First-principles data

formula & space group & method & result \\
\hline
Fe$_{3}$Ge$_{2}$ & R-3m, rhombohedral & r²SCAN & resistivity times mean free path along worst axis 51.3 ×10⁻¹⁶ Ω m² \\
La2ZrTiIr2 & Ibam & r²SCAN & resistivity times mean free path along worst axis 17.4 ×10⁻¹⁶ Ω m² \\
Mg$_{4}$Rh$_{2}$CuAu & R-3m, rhombohedral & r²SCAN & resistivity times mean free path along worst axis 11.3 ×10⁻¹⁶ Ω m² \\
ScRh$_{2}$Ge & I4/mmm, tetragonal & r²SCAN & resistivity times mean free path along worst axis 66.6 ×10⁻¹⁶ Ω m² \\
Ba3Pd4Al7 & C2/m & r²SCAN & resistivity times mean free path along worst axis 43.7 ×10⁻¹⁶ Ω m² \\
Y$_{2}$CoSi & Amm2, orthorhombic & r²SCAN & resistivity times mean free path along worst axis 50.1 ×10⁻¹⁶ Ω m²; spin polarisation of current -31 % \\
Pd6GeAs2 & P-62m & r²SCAN & resistivity times mean free path along worst axis 18.0 ×10⁻¹⁶ Ω m² \\
CuAuAl & Ama2, orthorhombic & r²SCAN & resistivity times mean free path along worst axis 12.2 ×10⁻¹⁶ Ω m² \\